r2SCAN meta-GGA run on tetragonal IrO2 in P42/mnm, no. 136, rutile-type structure, shear on (010) along [001], other stresses relaxed (remark: run without spin, though a magnetic state lies lower at the highest stress) finished: energy increase ΔE relative to the unsheared crystal at 21% shear strain = 172.9 meV/atom, energy increase ΔE relative to the unsheared crystal at 24.5% shear strain = 235.2 meV/atom, energy increase ΔE relative to the unsheared crystal at 28% shear strain = 306.3 meV/atom, energy increase ΔE relative to the unsheared crystal at 31.5% shear strain = 384.9 meV/atom, energy increase ΔE relative to the unsheared crystal at 35% shear strain = 471.5 meV/atom, energy increase ΔE relative to the unsheared crystal at 38.5% shear strain = 564.7 meV/atom